DFT results

wurtzite ZnO with Sr on 25% of the cation sites, stress-free, one quasi-random Zn36Sr12O48 cell | PBEsol (remark: not checked against measurements) | lattice constant a 3.401 Å | lattice constant c 5.361 Å
zinc-blende AlAs, Ge_Al, energetically preferred configuration in each charge state | HSE06 (remark: not checked against measurements) | isotropic principal value of the elastic dipole (positive if it expands the crystal) (charge 0) 2.4 eV
cyclo[C(CCH)CCHCHCH]* + O* → cyclo[C(CCH)CCCHCH]* + OH* on Ir(211) | harmonic transition-state theory on optB88-vdW//rev-vdW-DF2 (remark: the same calculation in rev-vdW-DF2 missed its lab check on barriers; the barrier may be too low, as DFT didn't follow the whole path) | log10 of the forward rate constant in s⁻¹ (200 °C, per site at unit coverages) -7.0 | log10 of the forward rate constant in s⁻¹ (300 °C, per site at unit coverages) -3.6 | log10 of the forward rate constant in s⁻¹ (400 °C, per site at unit coverages) -1.1 | log10 of the backward rate constant in s⁻¹ (300 °C, per site at unit coverages) 0.5
perovskite SrTiO3 with 1 Bi for Sr and 1 Li for Sr in 4 formula units, lowest arrangement found, stress-free, space group Pm | DD-PBE0 on r²SCAN+rVV10 geometries (remark: not checked against measurements) | theoretical band gap 3.87 eV
clean Mo(110), surface Mo atom (bonded to 10 Mo, and to F of the adsorbate; level with the adsorbate-free surface's top heavy atom; one of 5 alike) beside the adsorbed product of the step WF6 → WF5* + F*, at a coverage of 0.89/nm² | r²SCAN on r²SCAN+rVV10 geometries (remark: the product may have lower forms) | Bader charge of Mo (ground state) 0.13 e | Bader charge of Mo (with the core hole, counting its charge) -0.28 e | range of the initial-state Mo 3d5/2 shifts over the like atoms (highest less lowest) 0.23 eV
clean Cu(111), Si atom (bonded to 3 H and N, and to 2 Cu of the surface) of intact adsorbed SiH3(NiPr2), at a coverage of 1.14/nm² | r²SCAN ΔSCF on r²SCAN+rVV10 geometries (remark: its lab check passed, but had no case like this; at best metastable, as a reacted form is lower) | core-level Si 2p3/2 binding energy (from the Fermi level, calibrated to one measured line) 100.46 eV
W native oxide, modeled as a-WO₃ with 4.1 OH/nm², reaction [C4H9S]* + MoO2Cl2 → Cl* + [C4H9S]MoO2Cl at a full inhibitor layer of butanethiol (bound by BuSH + OH* → C4H9S* + H2O; 4.1 per nm²), less one molecule per cell,, A = 1.46 nm² per cell | ωB97M-V//r²SCAN+rVV10 (remark: not checked against measurements; one patch of a glass that a learned potential made; other bonds change too; the separated products may be too high) | reaction energy (from the separated reactants to the separated products) 0.21 eV
TaN [P-6m2], structure type WC, shear plane (0001), shear direction [2-1-10], other σ_ij = 0 | r2SCAN | shear modulus (at small strain) 251 GPa